At the r2SCAN+rVV10 level, AgHg₂InSe₄ [I4̄2m] shows a V/N of 28.3 Å³/atom.
According to r2SCAN, Zr₇Ta₈CrC₁₆ [P1̄] has an incompressibility of 276 GPa.
When NaSmGeO4 (Pna21) is measured, the density is 5.13 g/cm³ (single crystal, X-ray density, X-ray diffraction). According to r2SCAN, olivine-type NaSmGeO₄ has a density of 5.06 g/cc and an energy relative to the most stable decomposition products of -24 meV per atom.
According to r2SCAN, with a core hole, MgCdTeSe [R3m] (element: Mg) has a mean EB(Mg 2p3/2) with the core hole included of 50.59 eV and a span of 2p3/2 XPS binding energies over all magnesium sites of 0.00 eV.
According to HSE06 with spin-orbit coupling where it matters, at 300 K, Mg₃SbN [Pm3̄m] has a m*_DOS,h (HSE06) of 0.56 m_e.
At the r2SCAN level, RbAsO₂ [Pbcm] shows an ε_static (point-charge screening) of 6.5.
At the r2SCAN+rVV10 level, the (100) Zn₂GeTe₄ surface [I4̄] shows an ionization potential of 4.96 eV.
According to r2SCAN, CaNiGe₃ [I4mm] has a V/N of 18.1 Å³/atom.
According to r2SCANh, BiGa₁₇O₁₈(AsO₄)₆ [P1] has a computed SOC-corrected band gap of 3.06 eV, a density of 5.40 g/cc and an energy relative to the most stable decomposition products of 41 meV per atom.
According to r2SCAN+D4 with independent particles and HSE06's gap, at 589 nm, TiGe₁₆Si₁₅S₄₈ [P1] (gap: HSE06, wavelength: 589, thickness: 500) has a refractive index at 589 nm (for photon energies below the direct gap) of 2.63 and a refractive-index anisotropy Δn at 589 nm (when below the direct energy gap) of 0.206.
At the HSE06 level, Ag₃InGa₂₀S₃₂ [I4̄2m] shows a ΔEf of -0.72 eV/atom.
At the r2SCAN+D4 level, HgGe15Si16S48 [P1] shows a total magnetic moment per atom of 0.00 Bohr magnetons per atom.
According to r2SCAN, CuGa₃P₂Se₂ [P4̄m2] has a ΔEf of -0.54 eV/atom.
According to r2SCAN+rVV10, Nd₂ZnSb₄ [P4̄m2] has a density of 7.29 g/cc, an energy relative to the most stable decomposition products of -29 meV per atom and a Fermi-level density of states of 0.34 per eV per atom.
According to r2SCAN, the (201̄) La₃Rh₇As₄ surface [C2/m] has a γ_surf of 1.08 J/m^2.
At the HSE06 level, Lu₂CCl₂ [R3̄m] shows a computed Eg (direct) of 1.85 eV.